Calculated properties

| compound | symmetry | system | experimental value | method | remark | electron band mass [mₑ] |
|---|---|---|---|---|---|---|
| MgCdS2 | R3m | (0001) in-plane biaxial strain of -2% | - | RPBE | - | 0.20 |
| hexagonal diamond (C) | - | (0001) in-plane biaxial strain of +0.8% | unstrained C (diamond, Fd-3m): electron mass 0.386 m_e (single crystal, conductivity, time-resolved cyclotron resonance) | non-SCC DFTB (tight binding) | - | 0.50 |
| Ga4Br7 | R-3m | +1.5% biaxial strain in the (0001) plane | - | r2SCAN | - | 0.62 |
| Al5P4As | Cm | - | - | AM05 | doubtful | 0.32 |
| Zn5Ge3O8 | Cm | external pressure of 1 GPa | - | rev-vdW-DF2 | doubtful: the gap is so narrow that the bands may be inverted | 0.20 |
| ScFeO3 | R-3 | - | - | PBE | doubtful | 4.58 |
| GaInAl2N4 | P4/mmm | external pressure of 8 GPa | - | PBEsol | - | 0.27 |
| TiSiC2 | P3m1 | - | - | LAK | - | 0.79 |
| CsRbGe2Cl6 | P4/mmm | - | - | PBEsol | - | 0.12 |
| AlInGa2O6 | P-3m1 | - | - | r2SCAN | - | 0.27 |
| Al4P3As | Amm2 | in the Ga4P3As lattice | - | r2SCAN | - | 0.30 |
| ScAlO3 | Cm | - | - | LAK | doubtful | 1.65 |